Within rigid-ion Morse (force field), barium titanium oxide (Ba3TiO5) (No. 140) (biaxially strained by +1% in the (110) plane, cell otherwise fixed) is found to have an energy relative to the unstrained cell of 1.534 meV/atom and a mean in-plane stress, positive in tension of 1.325 GPa.

Ga2PAs (No. 156) (-3% isotropic strain within the (0001) plane) was studied in PBE0@PBE, where its calculated band gap equals 2.2 eV. Experiment gives unstrained GaP0.5As0.5 (alloy, F-43m) a band gap of 2.05 eV.

ScGa2BN4 (Pm) was studied in PET-OMAD-S (machine-learned potential), where its volume equals 10 Å³ per atom.

the Ga-Al-Bi compound GaAlBi2 (No. 156) was studied in WC, where its density of states within about 0.2 eV of the Fermi level equals 0.048 states/eV per atom, its shear modulus (Hill average) equals 21.49 GPa, its Young's modulus (Hill average) equals 55.27 GPa, its elastic constant C11 equals 74.64 GPa, its elastic constant C12 equals 31.46 GPa and its elastic constant C13 equals 22.15 GPa.

yttrium scandium indium nitride (Y2ScInN4) (No. 8) (-2.25% strain applied along the [100] axis) was studied in PBE, where its electron effective mass equals 0.38 electron masses.

Within LDA, 3R-NbS2 (R3m) is found to have a density of states within about 0.2 eV of the Fermi level of 0.858 states/eV per atom and a mean Fermi velocity of 2.548 10⁵ m/s.

Within PBEsol, β-manganese dioxide (-1% strain applied along the [001] axis) is found to have a calculated band gap of 0.0 eV. As measured, unstrained MnO2 (β, P42/mnm) has a band gap of 0.26 eV.

Within r2SCAN, Li2N2S3O3 (C2) (+2% uniaxial strain along [100], other dimensions held) is found to have an electron effective mass of 2.07 electron masses.

cadmium mercury telluride (Cd4HgTe5) (No. 44) (+1% strain applied along the [100] axis) was studied in Stillinger-Weber (force field), where its volume equals 34 Å³ per atom.

Within PBE, FeAlNSb (No. 156) is found to have a density of states within about 0.2 eV of the Fermi level of 0.565 states/eV per atom and a mean Fermi velocity of 5.024 10⁵ m/s.

Within r2SCAN, Hg2Zn2SSe3 (No. 6) is found to have a formation energy of -0.5 eV per atom.

BaPI (No. 9) (+1.6% isotropic strain within the (010) plane) was studied in PBE, where its lowest optical phonon at the zone centre (negative if imaginary) equals 26.67 cm⁻¹.

Within PBE, PbGePBi (No. 160) is found to have a calculated band gap of 0.0 eV.

Within PBE+U, Mn3Bi4O6F6 (No. 217) is found to have a magnetic moment of 0.3 μB per atom.

thallium yttrium sulfide (TlYS2) (No. 166) was studied in RPBE, where its electron effective mass equals 1.06 electron masses.

VNbSe4 (P-6m2) was studied in PBE (remark: doubtful: it includes the strain energy of another functional's geometry), where its formation energy equals -0.8 eV per atom.